Simulation summary

| crystal | symmetry | method | net magnetic moment [μB per atom] |
|---|---|---|---|
| BaPbI | R-3m | vdW-DF3-opt2 | 0.00 |
| cubic Tc2AlSi | No. 225 | DFT-r2SCAN | 0.00 |